First-principles data

DFT (r2SCAN) predicts that an O vacancy holding one H (charge -1; with two electrons trapped on metals) in low-density a-InGaZnO4 (ρ = 5.53 g/cm³) (remark: not checked against measurements; a learned potential made the glass; with the core hole its sign may differ; some sites may ionize in a larger cell; some sites aren't minima in HSE06; some sites include a lasting rearrangement of the glass; most sites are probably less stable than at charge +1) has an initial-state O 1s ΔBE scatter (1σ) among 29 sites, each averaged over O within 4 Å of the defect, relative to the same atoms without the defect of 0.12 eV.